1. NH4VO(PO4)·H2O (No. 4): r2SCAN+U+rVV10 and HSE06 (remark: signs depend on the cell's orientation) piezoelectric strain constant d34 -1.6 pC/N, piezoelectric strain constant d36 -1.7 pC/N
2. CuGaSeS (No. 9): r2SCAN meta-GGA (remark: signs depend on the cell's orientation) piezoelectric strain constant d11 -1.0 pC/N, piezoelectric strain constant d12 0.0 pC/N, piezoelectric strain constant d13 0.1 pC/N, piezoelectric strain constant d15 -0.6 pC/N, piezoelectric strain constant d24 0.6 pC/N, piezoelectric strain constant d26 1.0 pC/N
3. CuAlS2 (P-4m2): r2SCAN meta-GGA (remark: signs depend on the cell's orientation) piezoelectric strain constant d15 -1.6 pC/N, piezoelectric strain constant d31 -1.1 pC/N
4. enargite-type copper thiophosphate: r2SCAN meta-GGA (remark: signs depend on the cell's orientation) piezoelectric strain constant d15 -0.3 pC/N, piezoelectric strain constant d24 1.4 pC/N, piezoelectric strain constant d31 0.9 pC/N, piezoelectric strain constant d32 1.1 pC/N, piezoelectric strain constant d33 -1.9 pC/N